We ran r2SCAN+rVV10//rev-vdW-DF2 on the reaction Co(acac)2(g) + 2 SiHCl3(g) + 3 H2(g) → CoSi2(s) + 2 CH3CCC(CH3)O(g) + 6 HCl(g) + 2 H2O(g) (acac: acetylacetonate) (remark: this method missed its lab check, putting depositions too far uphill) and found that its reaction energy (electronic) is 7.68 eV, its ΔrG at 200 °C, pi = 1 bar for every gas is 4.19 eV, its ΔrG at 300 °C, pi = 1 bar for every gas is 3.48 eV and its ΔrG at 400 °C, pi = 1 bar for every gas is 2.77 eV.

We ran rev-vdW-DF2 on the reaction MoO2(acac)2(g) + 6 SiH4(g) → Mo(s) + 2 CH2CCHCCH(g) + 6 SiO(g) + 15 H2(g) (acac: acetylacetonate) (remark: this method missed its lab check, putting depositions too far uphill) and found that its reaction energy (electronic) is 16.30 eV, its ΔrG at 200 °C, pi = 1 bar for every gas is 4.28 eV, its ΔrG at 300 °C, pi = 1 bar for every gas is 2.10 eV and its ΔrG at 400 °C, pi = 1 bar for every gas is -0.10 eV.

We ran optB88-vdW//rev-vdW-DF2 on the reaction Ni(CH2CHCH2)Cp(g) + 21/2 O2(g) → Ni(s) + 8 CO2(g) + 5 H2O(g) (remark: this method missed its lab check, putting depositions too far uphill) and found that its reaction energy (electronic) is -44.91 eV, its ΔrG at 200 °C, pi = 1 bar for every gas is -45.27 eV, its ΔrG at 300 °C, pi = 1 bar for every gas is -45.41 eV and its ΔrG at 400 °C, pi = 1 bar for every gas is -45.57 eV.

We ran optB88-vdW//rev-vdW-DF2 on the reaction 7/4 TiI4(g) + 4 Si2Cl6(g) → TiSi(s) + 3/4 TiCl4(g) + 7 SiCl3I(g) (remark: this method missed its lab check, putting depositions too far uphill) and found that its reaction energy (electronic) is 0.92 eV, its ΔrG at 200 °C, pi = 1 bar for every gas is -0.50 eV, its ΔrG at 300 °C, pi = 1 bar for every gas is -0.77 eV and its ΔrG at 400 °C, pi = 1 bar for every gas is -1.02 eV.

When the reaction 5 Mo((CH3)3CN)2(N(CH3)2)2(g) + 3/2 Si2H6(g) → Mo5Si3(s) + 10 CH3C(CH2)CH3(g) + 20 HCN(g) + 59/2 H2(g) is calculated with r2SCAN+rVV10//rev-vdW-DF2 (remark: this method missed its lab check, putting depositions too far uphill), the reaction energy (electronic) is 44.71 eV, the ΔrG at 200 °C, pi = 1 bar for every gas is 1.62 eV, the ΔrG at 300 °C, pi = 1 bar for every gas is -5.79 eV and the ΔrG at 400 °C, pi = 1 bar for every gas is -13.25 eV.

When the reaction MoO2Br2(g) + 1/2 H2(g) + NH3(g) → MoN(s) + Br2(g) + 2 H2O(g) is calculated with rev-vdW-DF2 (remark: this method missed its lab check, putting depositions too far uphill), the reaction energy (electronic) is 1.22 eV, the ΔrG at 200 °C, pi = 1 bar for every gas is 1.06 eV, the ΔrG at 300 °C, pi = 1 bar for every gas is 1.02 eV and the ΔrG at 400 °C, pi = 1 bar for every gas is 0.98 eV.

We ran r2SCAN+rVV10//rev-vdW-DF2 on the reaction Cu(P(CH3)3)(acac)(g) + 7/4 O2(g) → Cu(s) + CH3C(O)CHCO(g) + P(CH3)3(g) + CO2(g) + 3/2 H2O(g) (acac: acetylacetonate) (remark: this method missed its lab check, putting depositions too far uphill) and found that its reaction energy (electronic) is -5.68 eV, its ΔrG at 200 °C, pi = 1 bar for every gas is -7.02 eV, its ΔrG at 300 °C, pi = 1 bar for every gas is -7.28 eV and its ΔrG at 400 °C, pi = 1 bar for every gas is -7.54 eV.

We ran r2SCAN+rVV10//rev-vdW-DF2 on the reaction 54/5 CuAl(s) + Al(CH3CH(CH2)CH3)3(g) → 6/5 Cu9Al4(s) + 7/4 Al4C3(s) + 27/4 CH4(g) (remark: this method missed its lab check, putting depositions too far uphill) and found that its reaction energy (electronic) is -3.94 eV, its ΔrG at 200 °C, pi = 1 bar for every gas is -7.87 eV, its ΔrG at 300 °C, pi = 1 bar for every gas is -8.57 eV and its ΔrG at 400 °C, pi = 1 bar for every gas is -9.25 eV.

We ran rev-vdW-DF2 on the reaction 9/2 [Cu(iPr-amd)]2(g) + 9 [Al(CH3)2Cl]2(g) → Cu9Al4(s) + 9 Al(iPr-amd)Cl2(g) + 5 Al(CH3)3(g) + 21 CH3(g) (iPr-amd: N,N'-diisopropylacetamidinate) (remark: this method missed its lab check, putting depositions too far uphill) and found that its reaction energy (electronic) is 28.65 eV, its ΔrG at 200 °C, pi = 1 bar for every gas is 10.50 eV, its ΔrG at 300 °C, pi = 1 bar for every gas is 7.19 eV and its ΔrG at 400 °C, pi = 1 bar for every gas is 3.93 eV.

When the reaction TiCpCl3(g) → 1/4 TiC(s) + 7/2 C(s) + 3/4 TiCl4(g) + 5/4 CH4(g) is calculated with r2SCAN+rVV10//rev-vdW-DF2 (remark: this method missed its lab check, putting depositions too far uphill), the reaction energy (electronic) is -1.51 eV, the ΔrG at 200 °C, pi = 1 bar for every gas is -2.09 eV, the ΔrG at 300 °C, pi = 1 bar for every gas is -2.19 eV and the ΔrG at 400 °C, pi = 1 bar for every gas is -2.29 eV.

We ran optB88-vdW//rev-vdW-DF2 on the reaction TiCpCl3(g) + 7 SiH3Cl(g) → TiSi2(s) + 5 SiCl2(g) + 5/2 C2H2(g) + 21/2 H2(g) (remark: this method missed its lab check, putting depositions too far uphill) and found that its reaction energy (electronic) is 12.73 eV, its ΔrG at 200 °C, pi = 1 bar for every gas is 5.66 eV, its ΔrG at 300 °C, pi = 1 bar for every gas is 4.36 eV and its ΔrG at 400 °C, pi = 1 bar for every gas is 3.05 eV.

When the reaction W(C6H6)2(g) + 12 O3(g) → W(s) + C6H6(g) + 6 CO2(g) + 3 H2(g) + 12 O2(g) is calculated with r2SCAN+rVV10//rev-vdW-DF2 (remark: this method missed its lab check, putting depositions too far uphill), the reaction energy (electronic) is -47.37 eV, the ΔrG at 200 °C, pi = 1 bar for every gas is -53.62 eV, the ΔrG at 300 °C, pi = 1 bar for every gas is -54.87 eV and the ΔrG at 400 °C, pi = 1 bar for every gas is -56.11 eV.